crystal & space group & system & theory & remark & E_vac − E_F [eV] \\
\hline
ordered SnS1.5Te0.5 & - & freestanding sheet & DFT (PBEsol) & doubtful & 5.53 \\
TaSn3S6Se2 & Pm & freestanding sheet, N = 2 layers & DFT (LDA) & doubtful & 5.58 \\
V5Cr3(110) slab & P4/mmm & 10.2-Å-thick slab & HSE12s & - & 4.88 \\
MgInBi(001) slab & Pnma & 12.8-Å-thick slab & v2-sregTM & - & 3.91 \\
ScFe4As2(100) slab & P4_2/mnm & 3.5-Å-thick slab & DFT (r2SCAN) & doubtful & 4.45 \\
TiRu2Si & - & (110) slab, thickness of about 15 Å, with substitution of the outermost Si by Sn & WC & - & 4.11 \\
Pd7InSb2(100) slab & I4/mmm & 4.0-Å-thick slab & DFT (r2SCAN) & - & 4.71 \\
TiCu2Al4(11-20) slab & R3m & 4.2-Å-thick slab & DFT (r2SCAN) & - & 4.18 \\
V5Cr4Ni(101) slab & P4/mmm & 11.3-Å-thick slab & DFT (LDA) & - & 3.76 \\
YZr3(0001) slab & P6_3/mmc & 7.8-Å-thick slab & vdW-DF2 & - & 3.29 \\
SrAgAl2Si & Imm2 & (100) surface, 4.2 Å film & DFT (LDA) & - & 3.66 \\
Pt7AlGe2(100) slab & I4/mmm & 7.9-Å-thick slab & r²SCAN+D3(BJ)-ATM & - & 5.15 \\
Ca3Zn4(010) slab & Immm & 8.8-Å-thick slab & r²SCAN+rVV10 & - & 3.17 \\
Rh4PtAl5(110) slab & P4/mmm & 6.2-Å-thick slab & DFT (r2SCAN) & - & 4.84 \\
Hf2TiIrO8(010) slab & Cmm2 & 10.1-Å-thick slab & HISS & - & 6.30 \\
Au3Cu2 & - & (001) film, about 13 Å thick ({111} on the underlying tetragonal axes), with Ag for the outermost Au & hybrid DFT (HSE06) & - & 4.05 \\